Simulation summary

compound	symmetry	method	remark	net magnetic moment [μB per atom]
Sm2Mn3Sb4S12	C2/m	r2SCAN+D3	D3 may have made this false; in its own antiferromagnetic order; 4f moments left out	0.00